Relaxed structures from a DFT study of these cases:
- N on O's site with added H near the interface of amorphous Al2O3 on amorphous InGa3Zn2O8
- N on O's site near the interface of amorphous Al2O3 on amorphous InGa3Zn2O8

They can include metastable forms and reference structures, such as a clean host or a free molecule. Learned potentials proposed many of the starting structures, and made any amorphous part.

A periodic cell (Al52Ga30HIn10NO157Zn20, charge +5, net moment 1 μB), relaxed in r2SCAN:
271
Lattice="11 0 0 0 11 0 0 0 25.3497" pbc="T T T"
O 1.015 10.345 0.022
In 2.318 3.516 0.073
Ga 8.567 4.026 0.115
Ga 5.245 5.028 0.313
Zn 3.835 0.997 0.897
O 9.051 5.622 0.925
O 7.608 9.035 0.905
Ga 3.069 7.207 1.037
Ga 9.43 9.096 1.018
O 6.226 6.552 1.078
Zn 8.219 1.127 1.19
O 5.771 3.2 1.199
O 1.364 7.853 1.219
O 3.633 5.463 1.262
In 0.023 6.188 1.427
O 8.993 2.903 1.54
Zn 0.006 2.642 1.702
Zn 1.292 10.382 1.886
O 9.428 10.73 1.91
O 2.987 2.777 1.959
O 9.763 7.815 2.34
O 4.193 8.047 2.285
O 3.169 10.869 2.348
O 6.787 0.734 2.43
Zn 8.216 6.534 2.482
O 0.154 4.404 2.571
O 0.773 1.135 2.681
Ga 5.945 2.335 2.842
Ga 5.562 6.899 2.811
Zn 3.748 4.364 3.051
In 7.247 9.855 3.165
Zn 9.045 3.719 3.291
Ga 3.88 9.525 3.348
Ga 10.242 0.354 3.533
Ga 2.476 1.664 3.51
O 6.991 7.826 3.48
O 5.426 5.268 3.597
O 0.451 9.793 3.704
O 0.924 6.748 3.822
Ga 10.703 8.098 3.886
O 4.465 2.082 3.955
O 7.133 2.984 4.138
O 8.554 5.403 4.06
O 9.697 2.023 4.215
Ga 0.973 4.792 4.157
O 5.371 10.05 4.313
O 1.574 2.93 4.573
O 8.694 10.723 4.644
O 2.813 5.175 4.694
O 3.278 8.63 4.917
O 2.779 0.448 5.071
Ga 7.962 1.574 5.138
In 6.815 4.88 5.155
Zn 1.735 9.804 5.222
Zn 2.266 6.974 5.296
O 9.713 7.982 5.374
Ga 4.661 0.936 5.469
O 0.014 4.783 5.747
Zn 9.601 6.075 5.733
Zn 10.557 2.884 5.848
Ga 5.136 8.94 5.847
O 5.431 7.089 6.04
O 6.453 0.88 6.055
In 2.611 3.693 6.237
H 4.652 6.615 6.362
O 8.702 2.584 6.512
In 9.135 9.668 6.496
O 7.003 9.104 6.648
O 5.396 4.217 6.696
O 3.824 2.091 6.79
O 0.62 10.148 6.761
O 8.008 5.653 6.85
Zn 1.876 0.735 7.001
O 1.684 7.349 7.134
O 4.637 10.212 7.107
O 1.022 2.505 7.211
Zn 7.065 7.283 7.295
O 3.582 5.116 7.606
N 4.938 4.84 7.731
Ga 6.501 10.646 7.699
Ga 0.647 8.646 7.909
O 9.826 8.355 8.014
O 8.414 10.981 8.115
In 7.946 2.169 8.336
Ga 4.268 1.742 8.503
Zn 2.755 6.694 8.587
O 2.98 0.394 8.739
O 6.021 1.292 8.692
Zn 8.552 5.184 8.709
Ga 0.246 2.66 8.888
O 4.165 7.957 8.884
Ga 3.976 9.78 9.03
O 9.601 3.435 9.12
O 10.963 0.871 9.21
O 7.405 7.194 9.218
O 7.172 3.889 9.531
Ga 5.454 4.404 9.633
Ga 9.109 7.871 9.62
O 5.844 9.92 9.565
O 1.069 9.067 9.654
O 4.195 3.038 9.81
O 1.424 3.771 9.793
Ga 9.512 0.046 10.004
O 9.765 6.187 9.955
Zn 1.497 10.976 10.075
In 5.751 7.871 10.293
O 1.987 6.516 10.438
O 8.153 1.268 10.478
Zn 6.305 0.522 10.603
O 4.973 5.838 10.617
O 9.114 9.358 10.689
Ga 2.706 3.055 10.929
In 0.266 5.184 10.901
O 3.232 9.718 10.899
In 8.666 3.168 11.161
Ga 1.921 8.368 11.234
O 2.205 1.385 11.401
Ga 3.41 5.969 11.562
O 10.691 0.024 11.746
O 10.586 3.331 11.876
O 5.253 1.044 12.094
O 3.123 4.287 12.224
Zn 3.63 0.034 12.307
O 8.173 4.8 12.288
O 6.212 7.83 12.275
O 0.517 8.253 12.549
Ga 9.961 9.424 12.488
Zn 7.759 6.601 12.562
O 3.141 7.473 12.565
Ga 0.928 0.972 12.737
O 0.46 5.436 12.993
O 8.614 8.288 13.178
Ga 6.277 1.627 13.521
O 2.093 10.758 13.51
O 8.168 2.015 13.61
O 6.144 3.529 13.558
Al 10.918 3.837 13.59
Ga 6.885 8.889 13.642
Zn 4.411 4.277 13.702
Al 0.688 6.945 13.805
O 0.833 2.328 13.943
Al 7.835 4.08 13.891
O 6.591 10.633 14.064
Al 3.562 7.44 14.305
O 9.886 10.377 14.256
O 4.68 6.089 14.424
O 9.475 3.945 14.618
O 7.619 5.778 14.71
Ga 9.247 1.048 14.844
O 2.091 6.567 14.866
O 10.456 7.315 14.98
O 3.502 9.098 14.985
O 6.281 7.986 15.17
Al 2.219 10.398 15.239
O 5.553 1.646 15.327
O 3.408 3.744 15.361
Al 10.168 9.07 15.46
Al 6.001 6.198 15.593
Al 6.392 0.171 15.748
O 0.732 4.131 15.685
Al 8.938 6.635 15.691
Al 1.221 2.342 15.764
Al 2.258 5.044 15.789
O 2.356 1.024 15.964
O 0.745 9.666 16.024
O 10.449 1.891 16.122
O 8.088 0.441 16.194
Al 4.823 3.042 16.212
O 8.695 8.402 16.184
Al 9.918 3.693 16.407
O 5.912 4.47 16.449
Al 4.199 9.116 16.641
O 5.77 9.888 16.729
Al 7.013 8.499 16.754
O 9.232 5.333 16.886
O 8.21 3.046 17.027
O 4.227 7.43 16.999
O 7.04 6.597 17.162
Al 7.485 4.659 17.325
O 2.98 10.145 17.356
O 2.404 5.347 17.514
Al 8.176 1.421 17.672
O 4.377 2.2 17.678
Al 2.821 1.062 17.838
O 1.629 2.598 17.753
Al 1.185 9.646 17.788
Al 2.982 6.931 18.113
O 1.53 7.94 18.184
O 10.53 3.632 18.326
O 6.67 0.8 18.389
O 7.22 8.749 18.494
O 10.463 9.26 18.474
O 1.159 0.268 18.631
Al 0.135 1.868 18.638
Al 1.361 4.324 18.56
O 9.529 0.98 18.723
Al 7.51 7.023 18.916
O 7.741 4.821 19.094
Al 10.938 7.603 19.081
Al 5.222 1.704 19.18
Al 9.636 5.08 19.178
O 9.239 6.89 19.185
O 0.402 5.762 19.291
Al 6.576 10.21 19.373
O 3.606 0.893 19.571
Al 9.627 10.375 19.552
O 3.663 6.815 19.721
O 5.017 9.37 19.778
O 6.187 6.539 19.985
O 2.327 4.169 20.09
O 6.033 3.032 20.171
O 0.788 1.971 20.353
Al 6.354 4.821 20.45
O 8.078 10.159 20.39
Al 1.273 0.239 20.579
O 5.816 0.555 20.66
Al 5.086 7.813 20.668
Al 4.104 10.568 20.733
Al 3.169 5.563 20.825
O 0.33 7.828 20.786
O 2.402 9.869 20.795
O 9.901 4.702 20.949
O 10.68 10.569 20.928
Al 1.704 3.061 21.343
Al 0.22 6.063 21.292
Al 6.597 1.906 21.48
O 4.661 4.877 21.537
Al 1.952 8.219 21.622
O 1.937 6.309 21.797
O 6.384 8.324 21.863
O 8.314 2.18 21.976
O 7.353 4.888 21.979
O 3.803 8.023 21.987
Al 7.683 9.426 21.961
O 3.216 2.453 22.108
Al 8.861 3.908 22.113
O 1.372 0.572 22.64
O 0.994 3.894 22.641
O 9.245 8.935 22.615
Al 10.712 10.019 22.585
O 4.271 10.812 22.635
Al 4.434 3.571 22.704
O 5.808 2.49 22.944
O 10.499 6.266 22.989
O 7.241 10.848 23.042
Al 3.031 0.97 23.069
O 1.026 8.887 23.072
Al 8.526 1.086 23.423
Al 6.847 5.752 23.433
Al 9.501 7.531 23.635
Al 4.389 7.857 23.611
O 10.079 0.327 23.71
O 9.442 4.012 23.795
Al 0.076 4.75 23.786
Al 5.62 10.629 23.829
O 5.295 6.377 24.005
O 7.849 7.064 24.091
Al 0.762 0.884 24.423
O 4.216 3.827 24.455
O 5.528 8.972 24.466
O 2.652 1.373 24.72
O 6.85 4.392 24.658
O 2.981 7.959 24.687
O 7.813 1.904 24.8
Al 6.079 2.518 24.806
Al 1.227 8.644 24.84
O 10.348 8.221 25.027
O 5.343 0.868 25.05
O 0.415 2.442 25.2
O 1.016 5.178 25.198
Al 6.715 7.877 25.277

A periodic cell (Al52Ga30HIn10NO157Zn20, charge +6), relaxed in r2SCAN:
271
Lattice="11 0 0 0 11 0 0 0 25.3497" pbc="T T T"
In 2.328 3.474 0.037
O 1.032 10.312 0.009
Ga 8.577 3.966 0.096
Ga 5.255 4.974 0.336
Zn 3.826 0.964 0.874
O 9.048 5.546 0.949
O 7.597 8.95 0.919
Ga 9.419 9.038 1.015
O 6.263 6.459 1.134
Ga 3.086 7.137 1.069
Zn 8.213 1.065 1.157
O 5.772 3.173 1.164
O 1.387 7.814 1.242
O 3.695 5.412 1.381
In 0.014 6.17 1.372
O 9.026 2.823 1.512
Zn 0.04 2.627 1.638
O 2.983 2.711 1.907
Zn 1.274 10.373 1.872
O 9.416 10.682 1.893
O 6.729 0.651 2.337
O 9.781 7.768 2.342
O 4.238 7.984 2.292
O 3.149 10.856 2.351
O 0.158 4.396 2.549
Zn 8.248 6.472 2.517
O 0.728 1.123 2.663
Ga 5.92 2.249 2.758
Ga 5.608 6.832 2.853
In 7.212 9.784 3.108
Zn 9.153 3.673 3.222
Zn 3.834 4.311 3.203
Ga 3.885 9.486 3.294
Ga 10.21 0.331 3.521
Ga 2.422 1.685 3.456
O 7.043 7.76 3.511
O 0.43 9.798 3.698
O 4.445 2.209 3.918
O 5.47 5.335 3.912
O 0.955 6.75 3.875
Ga 10.728 8.086 3.875
O 7.164 2.9 3.974
Ga 0.978 4.827 4.125
O 8.701 5.326 4.082
O 9.697 1.978 4.308
O 5.371 9.989 4.255
O 1.547 2.965 4.503
O 8.618 10.712 4.585
O 2.813 5.178 4.771
O 3.225 8.677 4.882
O 2.755 0.542 5.083
Ga 7.904 1.532 5.08
In 7.084 4.617 5.216
Zn 1.727 9.864 5.193
Zn 2.313 6.997 5.356
O 9.743 7.989 5.375
Ga 4.565 1.09 5.452
H 5.093 6.54 5.453
O 0.084 4.783 5.798
Zn 9.662 6.106 5.769
Ga 5.064 8.97 5.823
Zn 10.404 2.957 5.874
O 6.339 0.93 5.967
O 5.176 7.144 6.218
In 2.38 3.722 6.259
O 8.382 2.882 6.37
In 9.055 9.654 6.442
O 6.936 9.111 6.621
O 3.8 2.267 6.802
O 5.236 4.4 6.763
O 7.999 5.701 6.849
O 0.632 10.177 6.751
Zn 1.82 0.743 7.018
O 4.59 10.241 7.105
O 0.884 2.475 7.203
Zn 6.956 7.285 7.242
O 1.634 7.364 7.169
Ga 6.459 10.713 7.598
O 8.332 0.137 7.817
N 4.764 4.861 7.784
O 3.497 5.071 7.773
Ga 0.609 8.703 7.913
O 9.788 8.447 8.02
In 7.956 2.196 8.279
Ga 4.258 1.802 8.495
Zn 2.699 6.829 8.64
O 2.981 0.458 8.711
O 6.008 1.35 8.654
Zn 8.521 5.261 8.729
Ga 0.225 2.673 8.933
O 4.157 7.996 8.949
Ga 4 9.826 9.001
O 9.57 3.448 9.06
O 7.393 7.228 9.185
O 10.982 0.889 9.297
O 7.162 3.924 9.517
O 5.857 9.963 9.532
Ga 9.086 7.938 9.62
O 1.051 9.095 9.669
O 4.194 3.088 9.825
O 1.416 3.81 9.773
Ga 5.481 4.413 9.825
O 9.763 6.244 9.937
Zn 1.577 10.993 10.074
Ga 9.637 0.125 10.279
In 5.772 7.931 10.303
O 8.18 1.286 10.432
O 1.981 6.554 10.478
Zn 6.324 0.545 10.565
O 4.981 5.894 10.675
O 9.123 9.4 10.738
Ga 2.682 3.101 10.939
In 0.256 5.245 10.905
O 3.208 9.787 10.885
In 8.655 3.198 11.143
Ga 1.917 8.416 11.264
O 2.212 1.422 11.408
Ga 3.406 6.02 11.609
O 10.582 3.37 11.842
O 10.675 0.053 11.884
O 5.286 1.055 12.071
O 3.13 4.321 12.226
Zn 3.672 0.052 12.323
O 8.148 4.812 12.273
O 6.194 7.868 12.286
Zn 7.709 6.603 12.603
O 3.146 7.535 12.585
O 0.518 8.271 12.579
Ga 9.951 9.398 12.578
Ga 0.989 0.996 12.779
O 0.457 5.459 12.995
O 8.591 8.271 13.205
Ga 6.288 1.623 13.525
O 6.144 3.526 13.529
O 2.138 10.768 13.523
O 8.177 2.009 13.598
Al 10.915 3.856 13.577
Zn 4.414 4.274 13.722
Ga 6.873 8.905 13.667
Al 0.69 6.957 13.833
O 0.866 2.376 13.936
Al 7.831 4.083 13.886
O 6.578 10.648 14.079
Al 3.573 7.456 14.328
O 9.871 10.351 14.308
O 4.686 6.096 14.411
O 9.474 3.954 14.602
O 7.61 5.785 14.699
Ga 9.243 1.044 14.852
O 2.102 6.573 14.871
O 10.459 7.323 15.004
O 3.519 9.109 14.999
O 6.273 7.99 15.182
O 5.554 1.66 15.327
Al 2.241 10.404 15.265
O 3.404 3.749 15.367
Al 10.178 9.068 15.528
Al 5.992 6.201 15.604
O 0.727 4.146 15.7
Al 8.931 6.637 15.693
Al 6.387 0.185 15.771
Al 1.229 2.36 15.773
Al 2.256 5.051 15.8
O 2.36 1.037 15.967
O 0.766 9.667 16.038
O 10.454 1.896 16.097
O 8.086 0.445 16.2
Al 4.818 3.045 16.223
O 8.689 8.395 16.201
Al 9.919 3.695 16.401
O 5.913 4.47 16.443
Al 4.209 9.115 16.656
O 5.775 9.891 16.743
Al 7.01 8.499 16.767
O 9.226 5.329 16.875
O 8.212 3.043 17.018
O 4.231 7.423 16.993
O 7.039 6.592 17.165
Al 7.488 4.653 17.326
O 2.989 10.152 17.356
O 2.414 5.345 17.522
Al 8.181 1.423 17.679
O 4.377 2.199 17.684
Al 2.822 1.064 17.848
O 1.629 2.598 17.757
Al 1.201 9.645 17.804
Al 2.994 6.926 18.122
O 1.544 7.938 18.195
O 10.53 3.627 18.324
O 6.674 0.797 18.388
O 7.227 8.744 18.503
O 10.467 9.251 18.461
O 1.166 0.265 18.639
Al 1.366 4.321 18.563
O 9.535 0.972 18.723
Al 0.139 1.864 18.651
Al 7.519 7.019 18.918
O 7.75 4.807 19.094
Al 10.945 7.595 19.081
Al 5.225 1.697 19.183
Al 9.642 5.068 19.182
O 9.247 6.879 19.185
O 0.409 5.756 19.292
Al 6.585 10.206 19.381
Al 9.631 10.363 19.548
O 3.614 0.88 19.573
O 3.677 6.808 19.726
O 5.032 9.352 19.788
O 6.2 6.529 19.986
O 2.341 4.159 20.086
O 6.033 3.027 20.172
O 0.79 1.962 20.359
Al 6.367 4.813 20.448
O 8.088 10.141 20.398
Al 1.279 0.228 20.6
O 5.827 0.545 20.656
Al 5.097 7.796 20.681
Al 4.11 10.549 20.727
Al 3.18 5.553 20.826
O 0.331 7.823 20.79
O 2.411 9.845 20.787
O 9.919 4.683 20.949
O 10.685 10.545 20.925
Al 1.727 3.044 21.336
Al 0.227 6.055 21.285
Al 6.603 1.898 21.473
O 4.676 4.884 21.55
Al 1.966 8.2 21.62
O 1.942 6.295 21.789
O 6.39 8.293 21.886
O 8.322 2.159 21.966
O 7.367 4.868 21.976
O 3.813 7.995 22.003
Al 7.691 9.394 21.964
O 3.245 2.433 22.088
Al 8.873 3.885 22.105
O 1.401 0.555 22.608
O 9.249 8.889 22.619
Al 10.712 9.96 22.569
O 4.29 10.781 22.625
Al 4.441 3.565 22.696
O 1.042 3.864 22.654
O 5.812 2.48 22.938
Al 3.06 0.951 23.046
O 10.519 6.237 22.988
O 7.257 10.815 23.046
O 1.043 8.86 23.079
Al 8.547 1.051 23.399
Al 6.864 5.718 23.437
Al 9.511 7.489 23.639
Al 4.397 7.837 23.628
O 10.1 0.286 23.686
O 9.461 3.986 23.785
Al 0.098 4.718 23.774
Al 5.633 10.595 23.827
O 5.348 6.392 24.074
O 7.872 7.014 24.111
Al 0.78 0.845 24.385
O 4.203 3.854 24.438
O 5.53 8.95 24.489
O 6.859 4.35 24.646
O 2.662 1.339 24.692
O 2.992 7.889 24.712
O 7.834 1.875 24.778
Al 6.103 2.485 24.778
Al 1.253 8.605 24.848
O 5.347 0.85 25.032
O 10.366 8.161 25.041
O 0.425 2.411 25.148
O 1.039 5.15 25.188
Al 6.689 7.791 25.279

A periodic cell (Al52Ga30HIn10NO157Zn20, charge +4), relaxed in r2SCAN:
271
Lattice="11 0 0 0 11 0 0 0 25.3497" pbc="T T T"
O 1.029 10.34 0.019
In 2.337 3.513 0.09
Ga 8.58 4.008 0.137
Ga 5.258 4.997 0.352
Zn 3.853 0.946 0.885
O 9.067 5.603 0.939
O 7.599 9.029 0.895
Ga 9.419 9.078 1.036
O 6.213 6.53 1.098
Ga 3.071 7.177 1.054
Zn 8.21 1.109 1.197
O 5.773 3.178 1.191
O 3.61 5.42 1.245
O 1.365 7.832 1.223
In 0.037 6.162 1.488
O 8.994 2.876 1.558
Zn 0.007 2.618 1.705
Zn 1.284 10.39 1.89
O 9.434 10.725 1.904
O 2.98 2.761 1.972
O 9.745 7.796 2.349
O 4.186 7.982 2.324
O 3.179 10.785 2.259
O 6.727 0.697 2.365
Zn 8.213 6.485 2.505
O 0.143 4.359 2.605
O 0.771 1.127 2.706
Ga 5.934 2.312 2.84
Ga 5.566 6.856 2.872
Zn 3.731 4.346 3.067
In 7.179 9.833 3.127
Zn 9.036 3.667 3.333
Ga 3.84 9.495 3.341
Ga 2.458 1.699 3.529
O 7.013 7.806 3.457
Ga 10.227 0.314 3.551
O 5.441 5.179 3.555
O 0.414 9.775 3.705
O 0.877 6.72 3.794
Ga 10.674 8.083 3.901
O 4.473 2.104 3.971
O 7.161 2.904 4.112
O 8.49 5.346 4.084
Ga 0.959 4.766 4.196
O 9.708 1.958 4.268
O 5.337 10.008 4.303
O 1.611 2.955 4.637
O 8.617 10.662 4.634
O 2.801 5.214 4.69
O 2.79 0.429 4.943
O 3.191 8.631 4.898
Ga 7.95 1.515 5.159
In 6.765 4.769 5.203
Zn 1.707 9.849 5.221
Zn 2.177 6.99 5.316
O 9.714 7.937 5.403
Ga 4.62 0.885 5.459
O 10.944 4.782 5.74
Zn 9.503 6.036 5.756
O 5.302 7.058 5.762
Zn 10.562 2.872 5.878
Ga 5.026 8.917 5.855
O 6.415 0.852 6.05
H 4.523 6.517 5.973
In 2.711 3.771 6.29
O 8.662 2.598 6.498
In 8.837 9.484 6.457
O 3.707 2.013 6.785
O 5.538 4.129 6.824
O 6.79 8.976 6.774
O 0.733 10.248 6.794
O 7.945 5.712 6.895
Zn 1.898 0.805 7.037
O 4.506 10.284 7.032
O 1.576 7.366 7.133
O 1.024 2.579 7.24
Zn 6.518 6.99 7.442
O 3.676 5.306 7.478
N 5.137 5.127 7.721
Ga 6.36 10.642 7.699
Ga 0.644 8.749 7.89
O 8.282 10.983 8.007
O 9.819 8.549 8.076
In 7.758 2.34 8.268
Ga 4.2 1.789 8.514
Zn 2.772 6.732 8.512
O 5.948 1.339 8.661
Zn 8.499 5.261 8.717
O 4.193 8.014 8.734
O 2.938 0.442 8.869
Ga 0.167 2.714 8.87
O 9.537 3.52 9.085
Ga 3.845 9.8 9.057
O 10.814 0.924 9.161
O 7.288 7.26 9.275
Ga 5.365 4.524 9.55
O 5.762 9.995 9.535
O 7.103 3.96 9.584
Ga 8.991 7.931 9.588
O 1.301 9.174 9.579
Ga 9.276 0.041 9.659
O 4.131 3.124 9.765
O 1.37 3.763 9.829
O 9.707 6.275 9.963
Zn 1.275 0.081 10.13
In 5.612 7.979 10.346
O 8.084 1.316 10.379
O 1.975 6.547 10.392
Zn 6.245 0.593 10.571
O 4.901 5.916 10.645
O 9.111 9.463 10.625
Ga 2.685 3.045 10.932
In 0.219 5.232 10.858
O 3.469 9.49 10.999
In 8.613 3.2 11.105
Ga 1.933 8.38 11.208
O 2.261 1.357 11.428
Ga 3.332 5.946 11.57
O 10.529 3.365 11.826
O 10.893 10.998 11.754
O 5.263 1.066 12.114
O 3.129 4.258 12.236
O 8.184 4.832 12.284
O 6.176 7.855 12.303
Zn 3.683 10.969 12.287
Ga 9.985 9.479 12.405
Zn 7.748 6.637 12.466
O 0.499 8.257 12.46
O 2.936 7.355 12.685
Ga 1.032 0.94 12.818
O 0.533 5.423 12.953
O 8.622 8.329 13.086
Ga 6.299 1.639 13.534
Al 10.915 3.838 13.505
O 8.19 2.03 13.626
O 6.171 3.541 13.583
Ga 6.91 8.902 13.639
O 2.211 10.756 13.581
Zn 4.432 4.289 13.697
Al 0.822 6.955 13.722
O 0.87 2.372 13.932
Al 7.868 4.102 13.884
O 6.614 10.644 14.076
O 9.913 10.388 14.222
O 4.727 6.094 14.436
Al 3.571 7.403 14.364
O 9.527 3.98 14.6
O 7.663 5.78 14.722
Ga 9.267 1.043 14.836
O 10.522 7.322 14.864
O 2.104 6.552 14.956
O 3.561 9.066 15.007
O 6.345 7.993 15.181
O 5.583 1.648 15.346
Al 2.299 10.389 15.311
O 3.44 3.754 15.376
Al 10.227 9.056 15.387
Al 6.057 6.204 15.595
Al 9.042 6.612 15.618
Al 6.422 0.171 15.761
Al 1.232 2.352 15.76
O 0.76 4.124 15.782
Al 2.28 5.03 15.842
O 2.37 1.048 15.989
O 0.774 9.663 16.023
O 10.469 1.892 16.105
O 8.122 0.436 16.199
Al 4.86 3.056 16.217
O 8.78 8.365 16.157
Al 9.962 3.705 16.399
O 5.954 4.476 16.456
Al 7.099 8.49 16.749
Al 4.259 9.097 16.659
O 5.824 9.879 16.75
O 9.281 5.35 16.873
O 8.253 3.06 17.02
O 4.26 7.419 17.03
O 7.061 6.601 17.186
Al 7.533 4.68 17.318
O 3.006 10.144 17.312
O 2.453 5.333 17.565
Al 8.218 1.433 17.665
O 4.406 2.217 17.685
O 1.655 2.594 17.803
Al 1.196 9.642 17.791
Al 2.842 1.084 17.85
Al 3.01 6.928 18.136
O 1.559 7.942 18.201
O 6.709 0.811 18.387
O 10.55 3.628 18.355
O 7.288 8.758 18.493
O 10.489 9.254 18.492
O 1.191 0.258 18.648
Al 1.382 4.317 18.584
O 9.561 0.978 18.727
Al 0.165 1.868 18.667
Al 7.541 7.025 18.922
O 7.778 4.817 19.097
Al 10.964 7.598 19.098
Al 5.257 1.706 19.175
Al 9.665 5.073 19.203
O 9.267 6.883 19.212
O 0.428 5.761 19.311
Al 6.612 10.211 19.363
O 3.645 0.883 19.561
Al 9.653 10.374 19.558
O 3.685 6.818 19.747
O 5.051 9.364 19.77
O 6.216 6.538 19.989
O 2.339 4.166 20.122
O 6.063 3.033 20.172
O 0.807 1.96 20.38
O 8.105 10.168 20.397
Al 6.386 4.821 20.451
Al 1.295 0.229 20.609
O 5.847 0.553 20.654
Al 5.112 7.81 20.677
Al 4.136 10.564 20.728
Al 3.19 5.56 20.843
O 0.359 7.824 20.804
O 2.434 9.862 20.799
O 10.7 10.555 20.942
O 9.931 4.697 20.973
Al 0.244 6.062 21.318
Al 1.721 3.054 21.37
Al 6.624 1.904 21.478
O 4.688 4.875 21.542
Al 1.98 8.217 21.637
O 1.963 6.306 21.821
O 6.409 8.329 21.858
O 8.339 2.175 21.98
O 7.376 4.885 21.988
O 3.829 8.023 22.001
Al 7.708 9.422 21.96
O 3.245 2.448 22.109
Al 8.881 3.903 22.13
O 1.408 0.57 22.635
O 9.26 8.91 22.616
Al 10.721 9.991 22.595
O 4.299 10.807 22.624
Al 4.459 3.568 22.708
O 1.02 3.887 22.675
O 5.835 2.491 22.938
O 10.519 6.259 23.012
O 7.267 10.838 23.044
Al 3.066 0.967 23.074
O 1.048 8.881 23.084
Al 8.548 1.078 23.427
Al 6.859 5.733 23.451
Al 4.392 7.838 23.631
O 10.103 0.319 23.7
Al 9.507 7.517 23.658
O 9.456 4.002 23.811
Al 0.089 4.74 23.815
Al 5.643 10.609 23.822
O 5.312 6.369 24.012
O 7.857 7.048 24.107
Al 0.787 0.875 24.422
O 4.237 3.813 24.455
O 5.535 8.958 24.468
O 2.67 1.37 24.719
O 6.867 4.377 24.67
O 2.987 7.939 24.703
O 7.828 1.893 24.8
Al 6.091 2.507 24.802
Al 1.234 8.633 24.859
O 5.352 0.858 25.022
O 10.349 8.236 25.032
O 0.43 2.428 25.205
O 1.013 5.162 25.234
Al 6.707 7.848 25.292
